Simulation summary

We ran SevenNet-0 (machine-learned potential) on CoV2Si2 [P4/mbm] and found that its lowest zone-center optical phonon frequency (negative if imaginary) is 115.4 cm^-1.
We ran SevenNet-l3i5+D3(BJ) (machine-learned potential) on C20H14N2O8 [P-1] (at 4 GPa) and found that its lowest zone-center optical phonon frequency (negative if imaginary) is 68.21 cm^-1.
When Mg4IrNiIn2 [P-6m2] is calculated with MACE-MPA-0 (machine-learned potential), the lowest zone-center optical phonon frequency (negative if imaginary) is 57.47 cm^-1.
We ran SevenNet-l3i5 (machine-learned potential) on CdCu3O4 [R-3m] and found that its lowest zone-center optical phonon frequency (negative if imaginary) is -215.1 cm^-1.
We ran SevenNet-l3i5+D3(BJ) (machine-learned potential) on NbNO2F6 [C2/m] (remark: doubtful: it relaxed to a cell whose proportions differ from the given one's by over 8%) and found that its lowest zone-center optical phonon frequency (negative if imaginary) is 37.15 cm^-1.
When RbPbAs [P6_3mc] is calculated with PET-MAD-S 1.6+D3(BJ) (machine-learned potential), the lowest zone-center optical phonon frequency (negative if imaginary) is 32.62 cm^-1.
We ran EAM (force field) on Cu8Ti3 [C2/m] and found that its lowest zone-center optical phonon frequency (negative if imaginary) is 66.44 cm^-1.
When Pb5SO8 [P2_1/c] is calculated with DFT-PBEsol, the lowest zone-center optical phonon frequency (negative if imaginary) is 25.14 cm^-1.
We ran SevenNet-0 (machine-learned potential) on V10FeCo [I4/mmm] and found that its lowest zone-center optical phonon frequency (negative if imaginary) is -29.07 cm^-1.
When Fe6PtPd [Fm-3m] is calculated with EAM (force field), the lowest zone-center optical phonon frequency (negative if imaginary) is 72.99 cm^-1.
When CoRhAu [P4/nmm] is calculated with MACE-MPA-0 (machine-learned potential), the lowest zone-center optical phonon frequency (negative if imaginary) is 48.52 cm^-1.
When V2Pd3Pt3 [Pmmm] is calculated with DFT-PBEsol, the lowest zone-center optical phonon frequency (negative if imaginary) is 85.97 cm^-1.